DFT results

Formula  Symmetry  Method  Remark  Energy of mixing ΔE$_{mix}$ (reference states: SiC and GeC, both in space group Ama2) [meV per atom]
SiGeC$_2$  Ama2, orthorhombic  DFT (r2SCAN)  doubtful: the cell and its end members may not have kept one structure  54.17